Simulation summary

Rb2BaSnO4 in I-4 was studied in r²SCAN, where its electron mass (in the ab plane) equals 0.46 m_e and its electron mass (along c) equals 0.45 m_e.